Computed values

Calculations on GaMe3 adsorbed on AlN(10-10), with one OH on each top Al and one H on each top N (not dissociated, surface concentration 1.08E14 cm-2) with r2SCAN+rVV10 (remark: not checked against measurements; the surface is metastable, as it has a lower form) yield an electronic adsorption energy ΔE_ads, exothermic negative of -0.97 eV.